MnRhCoAl in F-43m; SevenNet-0 (machine-learned potential); formation energy: -0.54 eV per atom
MgZnS2 in Cc; HSE06; formation energy: -1.24 eV per atom